Computed values

formula	symmetry	system	functional	remark	formation energy [eV]
CaPt<sub>3</sub>PdB	P6/mmm	neutral Pt<sub>Pd</sub>, 36-atom cell, from the pure elements	GGA-PBEsol	-	0.00
KGdS<sub>2</sub>	R-3m	neutral V<sub>Gd</sub>, 28-atom cell, from the pure elements	GGA-PBEsol	-	9.81
PbGe<sub>2</sub>F<sub>6</sub>	C2/m	neutral V<sub>F</sub> (site 1 of 2), 36-atom cell, from the pure elements	GGA-PBEsol	-	4.62
Cd3Zn4O7	R3m	neutral Cd vacancy (site 2 of 3), 42-atom cell, from the pure elements	GAM	doubtful: it includes the strain energy of another functional's geometry	4.24
Sr<sub>5</sub>Pb<sub>3</sub>F	Fmmm	neutral F<sub>i</sub>, 36-atom cell, from the pure elements	SevenNet-0 (machine-learned potential)	-	-4.74
La<sub>2</sub>Ir	P-3m1	neutral La<sub>i</sub>, 27-atom cell, La-rich	r²SCAN	-	1.86
TiPd<sub>5</sub>Si	P4/mmm	neutral Ti<sub>Pd</sub> (12-fold site), 28-atom cell, from the pure elements	PET-OMat-S (machine-learned potential)	-	1.14
Hf2Pt9Bi	P4/mmm	neutral Hf vacancy, 24-atom cell, from the pure elements	SevenNet-l3i5 (machine-learned potential)	-	5.21
PbHfO<sub>3</sub>	Ima2	neutral V<sub>O</sub> (2-fold site), 30-atom cell, from the pure elements	SevenNet-l3i5 (machine-learned potential)	doubtful	4.17
La<sub>2</sub>Pt<sub>4</sub>NiGa<sub>3</sub>	P-4m2	neutral V<sub>Ga</sub> (5-fold site), 30-atom cell, from the pure elements	HSE	doubtful: it includes the strain energy of another functional's geometry	2.27
PbSn2SSe2	I4/mmm	neutral Sn vacancy, 30-atom cell, from the pure elements	LDA	doubtful: it includes the strain energy of another functional's geometry	1.38
Mg<sub>3</sub>HfPd<sub>4</sub>	P4/mmm	neutral V<sub>Hf</sub>, 32-atom cell, from the pure elements	r2SCAN+rVV10	doubtful: it includes the strain energy of another functional's geometry	2.24